r2SCAN+D3(BJ) gives BS in Fmm2 a volume per atom of 14 Å3/atom.